Computed values

compound; space group; functional; mean atomic volume [Å³ per atom]
orthorhombic La2GaGe2; Immm; r2SCAN; 24.8